## wurtzite GaN (P63mc), Sc on Ga's site next to a vacancy of Ga, charge 0, spin 3/2, about Cs symmetry, nucleus: Ga with 4 N at 1.93 to 1.95 Å, 1.93 Å from the atom with the most spin, mean of 2 alike
HSE results
⁶⁹Ga quadrupolar coupling constant CQ: 10.8 MHz
quadrupolar asymmetry parameter ηQ: 0.22
site spin magnetisation (Voronoi-cell integration): -0.006 electrons
atomic s spin population ρs (PAW sphere): -0.006 electrons
integrated p spin density inside the atomic PAW sphere: -0.011 electrons
d contribution to the site's PAW-sphere spin magnetisation: 0.009 electrons